First-principles data

| formula | case | method | remark | result |
|---|---|---|---|---|
| hydroxylated (-111) surface of monoclinic HfO2 with terminal and bridging OH coverages of 2.3 and 2.3 nm⁻², respectively | reaction O-H* + MoO2Cl2 → O-MoO2Cl* + HCl at a full inhibitor layer of (dimethylamino)trimethylsilane (bound by SiMe3(NMe2) + H* → SiC3H9* + C2H7N; 3.1 per nm²), 1.31 nm² periodic slab model | ωB97M-V//r2SCAN+rVV10 | not checked against measurements | reaction energy (from the separated reactants to the separated products) 1.39 eV |
| amorphous SiO2 film surface with an areal OH density of 4.1/nm² | reaction O-[C5H10F3Si]* + Ru(EtCp)2 → O-Ru(EtCp)* + [C5H10F3Si]EtCp (Ru(EtCp)2 = bis(ethylcyclopentadienyl)ruthenium) at a full inhibitor layer of (dimethylamino)dimethyl(3,3,3-trifluoropropyl)silane (bound by SiMe2(C2H4CF3)(NMe2) + H* → SiC5H10F3* + C2H7N; 2.1 per nm²), 1.45 nm² periodic slab model | ωB97M-V//r2SCAN+rVV10 | not checked against measurements; one patch of a glass that a learned potential made; the slab has a lower form | reaction energy (from the separated reactants to the adsorbed products) 2.45 eV; reaction energy (from the separated reactants to the separated products) 3.92 eV |
| pristine (100) surface of TiN | reaction [C6H6N]* + WOCl4 → Cl* + [C6H6N]WOCl3 at a full inhibitor layer of aniline (bound by aniline → C6H6N* + ½ H2; 4.5 per nm²), 1.78 nm² periodic slab model | rev-vdW-DF2//r2SCAN+rVV10 | not checked against measurements; other bonds change too | reaction energy (from the separated reactants to the separated products) 0.42 eV |
| bare (110) face of tungsten | reaction CH3S* + H2O → MeSH + OH* at a full inhibitor layer of methanethiol (bound by MeSH → CH3S* + ½ H2; 8.1 per nm²), 1.48 nm² periodic slab model | optB88-vdW//r2SCAN+rVV10 | r2SCAN+rVV10 missed its lab check on layers' densities and losses; other bonds change too | reaction energy (from the separated reactants to the separated products) 0.68 eV |